1. Sr2VInAl2S8 (P-42m): PET-OMat-S (machine-learned potential) heat of formation -1.26 eV/atom
2. AlGaCuPt (#216): RPA@r2SCAN heat of formation -0.50 eV/atom
3. InZnCo2Ir2Hf2 (#115): PET-OMat-S (machine-learned potential) heat of formation -0.50 eV/atom
4. As4Se2S3 (#15): PET-OMAD-S+D3(BJ) (machine-learned potential) heat of formation -0.06 eV/atom
5. In7Mg (#225): HSE06 (remark: doubtful: it includes the strain energy of another functional's geometry) heat of formation -0.02 eV/atom
6. Ir2Ru4Sc3Hf3 (#123): SevenNet-l3i5 (machine-learned potential) heat of formation -0.88 eV/atom
7. ScCd2Zn (Fm-3m): LDA heat of formation -0.23 eV/atom
8. CuSrSb (#194): PET-OMat-S (machine-learned potential) heat of formation -0.69 eV/atom